DFT results

Compound & Symmetry & Functional & V/N [Å3/atom] \\
\hline
ScBi$_{2}$AlO$_{6}$ & R3 & PW91 & 12.7 \\